Computed values

compound & system & theory & remark & result \\
\hline
Si vacancy near the Si$_{3}$N$_{4}$/Si(001) interface & 1.1 Å into the Si from interface 2, at a site bonded to 2 N + 2 Si & HISS & one site in one model; one charge is only metastable; includes a wider rearrangement of the stack; not converged with the cell's size; the same calculation in HSE06 missed its lab check & E(+2/+1) − E$_{V}$, with E$_{V}$ of Si 2.18 eV; E(+1/0) − E$_{V}$, with E$_{V}$ of Si -0.35 eV \\
Si dangling bond (backed by two Si and one O) near the interface of SiO2 on Si(001) (model 3) & 0.8 Å into the Si from interface 2 & HSE & one site in one model; one charge is only metastable; this method failed its lab check & E(0/-1) − E$_{V}$, with E$_{V}$ of Si 1.30 eV \\
two-Si-backed N dangling-bond trap near the Si$_{2}$N$_{2}$O-on-Si(001) interface & 4.7 Å into the amorphous Si2N2O from interface 2 & TASK & one site in one model; one charge is only metastable; the same calculation in HSE06 missed its lab check & E(0/-1) − E$_{V}$, with E$_{V}$ of Si -0.74 eV \\
V_O near the interfaces of a HfO$_{2}$/SiO$_{2}$ bilayer on Si(110) & 2.9 Å into the amorphous HfO2 from interface 2, the first interface of SiO2 with HfO2, at a site bonded to 4 Hf & HISS & one site in one model; one charge is only metastable; the defect moves or rebonds away from this site; a nearby site is lower; a lower state of another sort isn't counted; a lower structure may be missing; the same calculation in HSE06 missed its lab check & E(+2/+1) − E$_{V}$, with E$_{V}$ of Si 3.16 eV \\
Si dangling bond (backed by two N and one O) with P in place of the Si near the interface of Si4O5N2 on Si(001) & 4.1 Å into the amorphous Si4O5N2 from interface 1 & HSE & one site in one model; one charge is only metastable; includes a wider rearrangement of the stack; this method missed its lab check & E(0/-1) − E$_{V}$, with E$_{V}$ of Si 2.26 eV \\
an O vacancy near the interface of Al2O3 on Si(001) & 4.3 Å into the amorphous Al2O3 from interface 1, the upper (001) face of Si against Al2O3, at a site bonded to 3 Al & r²SCAN & one site in one model; one charge is only metastable; includes a wider rearrangement of the stack; not converged with the cell's size; a lower structure may be missing; the same calculation in HSE06 missed its lab check & E(+2/0) − E$_{V}$, with E$_{V}$ of Si 1.19 eV \\
Si vacancy near the HfO$_{2}$/Si(001) interface & 1.7 Å into the Si from interface 1, the upper (001) face of Si against HfO2, at a site bonded to 4 Si & r²SCAN & one site in one model; includes a wider rearrangement of the stack; not converged with the cell's size; the same calculation in HSE06 missed its lab check & E(+1/-1) − E$_{V}$, with E$_{V}$ of Si 0.62 eV \\
V_O near the interfaces of a Hf$_{0.5}$Zr$_{0.5}$O$_{2}$/SiO$_{2}$ bilayer on Si(001) & 2.6 Å into the amorphous SiO2 from interface 3, the second interface of SiO2 with Hf0.5Zr0.5O2, at a site bonded to 1 Hf + 1 Si & TASK & one site in one model; the same calculation in HSE06 missed its lab check & E(+2/+1) − E$_{V}$, with E$_{V}$ of Si 0.06 eV; E(+1/0) − E$_{V}$, with E$_{V}$ of Si 0.17 eV \\